Computed values

Crystal	Method	Work of separation [J/m²]	Shortest distance across [Å]	Interface dipole [eV]
CaS(100) deposited on Sr₂ZnN₂(001), coincidence cell 2	r2SCAN+rVV10	0.463	2.38	0.748
SrS(100) deposited on SiSe₂(010)	r2SCAN+rVV10	0.295	3.32	0.127